Calculated properties

| formula | space group | system | theory | remark | top zone-centre optical mode [cm⁻¹] |
|---|---|---|---|---|---|
| Ba4Te3S | Pm-3m, cubic | - | r²SCAN+D3(BJ) | without LO-TO splitting | 120 |
| Sc2TeS | P63/mmc | - | HSE | without LO-TO splitting | 350 |
| F (fluorine) | Fmmm, orthorhombic | at 3 GPa | HSE06+D3 | without LO-TO splitting | 1107 |
| HfIrPtNi | Pmmm, orthorhombic | - | HSE | without LO-TO splitting | 212 |